Relaxed structures from a DFT study of these cases:
- interstitial B in HfC (Fm-3m)
- a neutral C vacancy in HfC (Fm-3m)
- B trapped at a vacancy of C in HfC (Fm-3m)
- a neutral Hf vacancy in HfC (Fm-3m); reconstructed, with host C displaced off the lattice sites
- B trapped at a vacancy of Hf in HfC (Fm-3m)
- B migration by the interstitial mechanism in HfC (Fm-3m)

They can include metastable forms, forms that only their symmetry keeps from distorting, and reference structures, such as a clean host or a free molecule. Many lattices were held, and may come from another functional. Learned potentials proposed many of the starting structures, and made any amorphous part.

A supercell (1 B, 64 C and 64 Hf atoms), relaxed in r2SCAN:
129
Lattice="0 9.2662 9.2662 9.2662 0 9.2662 9.2662 9.2662 0" pbc="T T T"
Hf 6.937 6.937 0.003
C 2.285 2.286 2.285
C 6.935 6.935 2.32
C 9.255 9.255 2.31
C 4.526 4.526 2.492
B 3.642 3.644 3.642
C 4.528 2.49 4.528
C 2.492 4.526 4.526
Hf 7.003 7.003 4.644
C 9.275 6.951 4.631
Hf 9.248 9.247 4.632
C 11.575 9.244 4.632
C 6.952 9.275 4.631
C 9.245 11.575 4.632
C 7.012 4.65 4.651
C 4.651 7.011 4.651
Hf 11.472 11.471 4.675
Hf 4.866 4.865 4.866
Hf 6.937 0.002 6.937
C 6.936 2.319 6.936
Hf 0.002 6.937 6.937
C 2.319 6.935 6.936
C 11.586 6.947 6.947
C 13.895 9.279 6.934
C 6.947 11.586 6.947
C 9.28 13.894 6.933
Hf 7.003 4.644 7.004
C 9.275 4.63 6.952
C 4.651 4.65 7.012
Hf 4.644 7.003 7.004
C 6.965 6.965 6.966
Hf 9.275 6.955 6.956
C 4.63 9.275 6.952
Hf 6.956 9.274 6.956
C 9.264 9.264 6.953
Hf 11.58 9.253 6.96
Hf 9.253 11.579 6.96
C 11.573 11.573 6.95
Hf 13.893 11.598 6.963
Hf 11.598 13.893 6.963
Hf 9.247 4.631 9.247
C 11.575 4.632 9.244
Hf 4.632 9.247 9.248
C 4.632 11.575 9.245
C 9.255 2.31 9.256
C 6.952 4.63 9.275
C 13.895 6.933 9.28
C 4.63 6.951 9.275
Hf 6.956 6.955 9.275
C 9.264 6.953 9.264
Hf 11.58 6.96 9.253
C 2.31 9.255 9.256
C 6.953 9.264 9.264
Hf 9.266 9.266 9.266
C 11.583 9.264 9.264
Hf 13.897 9.265 9.265
C 16.209 9.261 9.261
Hf 6.96 11.579 9.253
C 9.264 11.583 9.265
Hf 11.581 11.581 9.269
C 13.894 11.58 9.253
Hf 16.211 11.573 9.266
C 6.933 13.894 9.28
Hf 9.265 13.897 9.265
C 11.581 13.893 9.253
Hf 13.898 13.898 9.291
C 9.261 16.208 9.261
Hf 11.573 16.211 9.266
Hf 11.47 4.676 11.47
Hf 4.675 11.471 11.472
C 9.244 4.632 11.575
C 6.947 6.947 11.586
C 11.573 6.95 11.573
Hf 9.253 6.96 11.58
Hf 13.893 6.962 11.599
C 4.632 9.244 11.575
Hf 6.96 9.253 11.58
C 9.264 9.264 11.583
Hf 11.581 9.269 11.581
C 13.894 9.253 11.581
Hf 16.212 9.265 11.573
C 6.95 11.573 11.573
Hf 9.269 11.581 11.581
C 11.579 11.578 11.579
Hf 13.896 11.581 11.582
C 16.206 11.577 11.577
Hf 18.515 11.568 11.569
Hf 6.963 13.893 11.599
C 9.253 13.893 11.581
Hf 11.582 13.896 11.582
C 13.895 13.895 11.59
Hf 16.203 13.895 11.583
Hf 9.266 16.211 11.573
C 11.577 16.205 11.577
Hf 13.895 16.203 11.583
Hf 11.569 18.514 11.569
C 9.28 6.933 13.895
Hf 11.598 6.962 13.893
C 6.933 9.279 13.895
Hf 9.265 9.265 13.898
C 11.581 9.253 13.894
Hf 13.898 9.291 13.899
Hf 6.963 11.598 13.893
C 9.253 11.58 13.894
Hf 11.582 11.581 13.896
C 13.895 11.589 13.895
Hf 16.204 11.583 13.895
Hf 9.291 13.898 13.899
C 11.59 13.895 13.895
Hf 13.899 13.898 13.899
C 16.232 13.9 13.901
Hf 18.509 13.885 13.886
Hf 11.583 16.203 13.895
C 13.901 16.232 13.901
Hf 16.213 16.213 13.899
Hf 13.886 18.509 13.886
C 9.261 9.261 16.209
Hf 11.573 9.265 16.212
Hf 9.266 11.573 16.212
C 11.577 11.577 16.206
Hf 13.895 11.583 16.204
Hf 11.583 13.895 16.203
C 13.901 13.9 16.232
Hf 16.213 13.899 16.213
Hf 13.899 16.213 16.213
C 16.213 16.213 16.213
Hf 11.568 11.568 18.515
Hf 13.885 13.885 18.509
Hf 18.52 18.52 18.52

A supercell (1 B, 63 C and 64 Hf atoms), relaxed in r2SCAN:
128
Lattice="0 9.2662 9.2662 9.2662 0 9.2662 9.2662 9.2662 0" pbc="T T T"
Hf 0 -0.001 0
Hf 4.632 4.632 0.001
B 2.316 2.316 2.317
C 4.64 4.639 2.316
Hf 6.952 4.638 2.317
C 6.949 6.949 2.317
Hf 9.261 6.947 2.316
Hf 4.638 6.951 2.317
Hf 6.947 9.26 2.316
C 9.259 9.258 2.317
Hf 4.632 0 4.633
C 4.64 2.315 4.64
Hf 6.952 2.316 4.638
Hf 0 4.632 4.633
C 2.315 4.639 4.64
Hf 4.633 4.632 4.633
C 6.95 4.633 4.634
Hf 9.265 4.633 4.634
C 4.633 6.949 4.634
Hf 6.95 6.949 4.635
C 9.264 6.948 4.635
Hf 11.582 6.947 4.638
Hf 2.317 6.951 4.638
Hf 4.634 9.265 4.634
C 6.948 9.264 4.635
Hf 9.266 9.266 4.632
C 11.582 9.257 4.642
Hf 6.948 11.582 4.638
C 9.257 11.582 4.642
Hf 11.582 11.582 4.673
C 6.949 2.316 6.95
Hf 9.261 2.316 6.947
C 9.264 4.634 6.949
Hf 11.582 4.637 6.948
C 2.316 6.949 6.95
C 6.949 6.949 6.95
Hf 9.264 6.949 6.95
C 11.582 6.949 6.95
Hf 2.316 9.26 6.947
C 4.634 9.264 6.949
Hf 6.949 9.264 6.95
Hf 4.638 11.582 6.948
C 6.949 11.582 6.95
Hf 6.949 13.9 6.95
Hf 9.264 16.215 6.949
Hf 4.638 2.316 6.952
Hf 2.317 4.638 6.952
C 4.633 4.633 6.95
Hf 6.95 4.635 6.95
Hf 4.635 6.949 6.95
C 9.265 9.265 6.952
Hf 11.582 9.26 6.951
C 13.9 9.264 6.951
Hf 9.261 11.582 6.951
C 11.582 11.582 6.95
C 9.264 13.9 6.951
Hf 6.947 2.316 9.261
C 9.259 2.317 9.259
Hf 4.634 4.633 9.266
C 6.948 4.634 9.265
Hf 9.267 4.631 9.267
C 11.582 4.641 9.257
Hf 2.316 6.947 9.261
C 4.634 6.948 9.265
Hf 6.949 6.949 9.264
C 9.265 6.951 9.266
Hf 11.583 6.95 9.261
C 13.9 6.95 9.265
C 2.317 9.258 9.259
Hf 4.632 9.266 9.267
C 6.951 9.265 9.266
Hf 9.265 9.264 9.265
C 11.583 9.267 9.268
Hf 13.9 9.264 9.265
C 16.215 9.265 9.266
C 4.642 11.582 9.257
Hf 6.951 11.582 9.261
C 9.267 11.583 9.268
Hf 11.582 11.582 9.267
C 13.899 11.582 9.266
C 6.95 13.9 9.265
Hf 9.265 13.899 9.265
C 11.582 13.899 9.266
Hf 6.949 16.215 9.264
C 9.265 16.215 9.266
Hf 6.948 4.638 11.583
C 9.257 4.642 11.583
Hf 11.582 4.672 11.583
Hf 4.638 6.947 11.583
C 6.949 6.949 11.583
C 11.582 6.95 11.583
Hf 9.261 6.95 11.583
C 4.642 9.257 11.583
Hf 6.951 9.261 11.583
C 9.267 9.267 11.583
Hf 11.582 9.267 11.582
C 13.899 9.266 11.583
Hf 4.673 11.582 11.583
C 6.95 11.582 11.583
Hf 9.267 11.582 11.582
C 11.582 11.582 11.583
Hf 13.898 11.582 11.583
C 16.215 11.582 11.583
Hf 18.492 11.582 11.583
C 9.266 13.899 11.583
Hf 11.583 13.897 11.583
C 13.898 13.897 11.582
C 11.582 16.214 11.583
Hf 11.583 18.492 11.583
C 9.264 6.95 13.901
C 6.95 9.264 13.901
Hf 9.265 9.264 13.9
C 11.582 9.266 13.899
C 9.266 11.582 13.899
Hf 11.583 11.582 13.898
C 13.898 11.582 13.898
C 11.582 13.897 13.898
Hf 13.9 13.9 13.901
C 16.213 13.899 13.9
C 13.899 16.213 13.9
Hf 16.216 16.215 13.901
C 9.265 9.265 16.215
C 11.582 11.582 16.215
C 13.899 13.899 16.214
Hf 13.901 16.215 16.216
C 16.215 16.215 16.216
Hf 16.215 18.53 16.216
Hf 11.583 11.583 18.493

A supercell (1 B, 64 C and 63 Hf atoms), relaxed in r2SCAN:
128
Lattice="0 9.2662 9.2662 9.2662 0 9.2662 9.2662 9.2662 0" pbc="T T T"
Hf 4.633 4.63 0.003
C 2.281 2.284 2.304
Hf 4.639 2.319 2.318
Hf 2.321 4.635 2.315
C 4.632 4.633 2.316
Hf 4.631 6.945 2.313
C 6.98 6.982 2.307
C 4.632 2.314 4.634
Hf 6.949 2.316 4.638
C 2.315 4.628 4.631
Hf 4.636 4.631 4.631
C 6.95 4.633 4.635
Hf 9.265 4.626 4.642
Hf 2.323 6.943 4.633
C 4.637 6.949 4.633
Hf 6.96 6.956 4.635
C 9.268 6.955 4.634
Hf 11.576 6.955 4.639
C 6.958 9.268 4.63
C 11.574 9.263 4.632
Hf 13.905 9.266 4.642
Hf 6.952 11.581 4.643
C 9.263 11.57 4.631
Hf 11.577 11.574 4.636
Hf 9.267 13.91 4.649
Hf 4.622 9.265 4.651
Hf 9.271 9.268 4.731
Hf 4.63 2.32 6.949
Hf 2.32 4.631 6.948
Hf 0.006 6.948 6.948
C 2.327 6.94 6.943
Hf 4.635 6.946 6.948
Hf 2.314 9.258 6.948
C 9.268 9.263 6.941
C 6.956 2.311 6.957
C 4.634 4.633 6.952
Hf 6.946 4.636 6.95
C 9.262 4.612 6.97
Hf 11.576 4.625 6.963
C 6.952 6.948 6.954
Hf 9.267 6.942 6.963
C 11.585 6.947 6.961
Hf 13.905 6.953 6.962
C 4.638 9.265 6.954
Hf 6.943 9.267 6.966
Hf 11.592 9.265 6.963
C 13.92 9.271 6.969
Hf 4.631 11.582 6.957
C 6.947 11.586 6.962
Hf 9.265 11.592 6.965
C 11.584 11.581 6.953
Hf 6.949 13.899 6.956
C 9.268 13.895 6.955
B 0.493 8.776 8.819
C 8.633 0.631 9.238
C 2.163 9.226 9.242
Hf 9.276 13.897 9.249
C 9.307 16.373 9.243
C 9.166 2.062 9.309
C 6.94 4.642 9.275
C 11.561 4.609 9.271
Hf 9.244 4.66 9.265
C 9.264 6.927 9.274
Hf 11.583 6.949 9.271
C 4.632 6.952 9.271
Hf 6.945 6.957 9.273
C 13.923 6.973 9.273
Hf 4.633 9.255 9.25
C 6.937 9.266 9.274
Hf 9.265 9.268 9.28
C 11.606 9.268 9.272
Hf 13.873 9.287 9.265
C 16.471 9.366 9.306
Hf 2.314 11.559 9.275
C 4.61 11.572 9.269
Hf 6.95 11.582 9.272
C 9.266 11.596 9.274
Hf 11.575 11.587 9.271
C 13.89 11.592 9.274
Hf 16.168 11.631 9.282
C 6.961 13.921 9.271
C 11.581 13.901 9.27
Hf 13.889 13.909 9.271
Hf 6.973 16.216 9.273
Hf 11.585 16.212 9.274
Hf 9.252 2.395 11.618
C 9.258 4.588 11.581
C 11.586 6.945 11.58
C 6.946 6.953 11.589
Hf 9.266 6.958 11.59
Hf 2.388 9.261 11.583
C 4.59 9.265 11.584
Hf 6.955 9.268 11.587
C 9.269 9.264 11.592
Hf 11.572 9.264 11.59
C 13.947 9.273 11.578
Hf 16.139 9.28 11.619
C 6.947 11.584 11.585
Hf 9.262 11.575 11.586
C 11.577 11.585 11.589
Hf 13.884 11.596 11.597
C 16.216 11.582 11.599
Hf 6.946 13.893 11.582
C 9.267 13.942 11.583
Hf 11.586 13.89 11.59
C 13.892 13.906 11.594
Hf 16.201 13.914 11.598
Hf 9.271 16.143 11.584
C 11.561 16.236 11.582
Hf 13.907 16.212 11.592
C 9.268 6.941 13.896
C 6.957 9.264 13.919
Hf 9.273 9.253 13.9
C 11.591 9.264 13.894
C 9.268 11.575 13.918
Hf 11.582 11.581 13.905
C 13.892 11.584 13.91
C 11.578 13.898 13.907
Hf 13.894 13.902 13.913
C 16.212 13.904 13.911
C 13.899 16.218 13.909
Hf 16.215 16.215 13.905
Hf 6.96 9.268 16.204
Hf 9.262 11.566 16.204
C 11.566 11.571 16.231
C 13.898 13.901 16.228
C 16.228 16.233 16.234
C 9.324 9.212 16.281
